DFT results

We ran r2SCAN on RhCo3 (space group R-3m, No. 166) and found that its DOS within ~0.2 eV of EF is 0.945 states/eV per atom, its Fermi velocity averaged over the Fermi surface is 3.668 10⁵ m/s, its spin polarisation of the electronic states near the Fermi level is -67.57 % and its highest spin magnetic moment among all atomic sites is 2.013 Bohr magnetons.